{"compound": "Co2Pt2Al", "space_group": "C2/m", "method": "PBEsol", "mass per unit volume [g/cm3]": 13.74, "avg. NN distance r_NN [Å]": 2.534, "lattice constant a [Å]": 8.096, "unit-cell edge length b [Å]": 3.762, "unit cell dimension c [Å]": 5.689, "conventional unit cell angle β [degrees]": 131.7}
{"compound": "Ba2Sb2O7", "space_group": "Imma", "method": "r2SCAN+D3(BJ)", "average high-frequency dielectric constant": 3.983, "zero-frequency electronic refractive index (directional average)": 1.996}
{"compound": "Ca4PBr5", "space_group": "C2/m", "method": "LDA", "cell volume per atom [A^3/atom]": 28.3}
{"compound": "KAgC2", "space_group": "P4/mmm", "method": "r2SCAN+SOC", "ΔE_f [eV per atom]": 0.26}
{"compound": "NaK2Br3", "space_group": "I4/mmm", "system": "on the lattice of NaK2Cl3", "method": "PBEsol", "remark": "without LO-TO splitting", "maximum zone-center phonon frequency (no LO-TO splitting) [cm^-1]": 191}
{"compound": "Mg2Hf2GeO8", "space_group": "C2", "method": "AM05", "cell volume per atom [A^3/atom]": 11.9}
{"compound": "CeTeH", "space_group": "P6_3/mmc", "method": "MACE-MPA-0 (machine-learned potential)", "elastic stiffness constant C44 [GPa]": 53.64, "Poisson's ratio ν_H in the Hill approximation": 0.183, "longitudinal sound speed in the polycrystalline material [km/s]": 4.099, "aggregate shear-wave velocity V_S [km/s]": 2.553, "elastic-constant Debye temperature T_D [K]": 302.3}
{"compound": "YZrCu2Ga2", "space_group": "P-6m2", "method": "r2SCAN", "ΔE_f [eV per atom]": -0.55}
{"compound": "Sr5MgS6", "space_group": "C2/m", "method": "PBEsol", "calculated lowest direct band-gap energy E_dir [eV]": 2.857}
{"compound": "SiC", "space_group": "P63/mmc", "method": "LDA", "ΔE_f [eV per atom]": 0.47, "observed": "SiC (3C, F-43m): formation enthalpy -62.7 kJ/mol, or -0.325 eV/atom (298 K)"}
{"compound": "In2GaAlSbAs3", "space_group": "P1", "method": "HSE06", "ΔE_f [eV per atom]": -0.38}
{"compound": "Cs2K2ZnBiP", "space_group": "R3m", "method": "rMGGAC", "direction-averaged hole mass m_h (harmonic mean) [m₀]": 1.622}
{"compound": "TiV5W2", "space_group": "I4/mmm", "method": "HISS", "calculated band gap [eV]": 0.00}
{"compound": "Gd2B", "space_group": "R-3m", "method": "HSE06", "ΔE_f [eV per atom]": 0.07}
{"compound": "Zr2TiCu", "space_group": "P4/mmm", "method": "HSE06", "remark": "without LO-TO splitting", "maximum zone-center phonon frequency (no LO-TO splitting) [cm^-1]": 244}
{"compound": "GaAl2As3", "space_group": "P31m", "method": "HSE06", "calculated band gap [eV]": 1.93}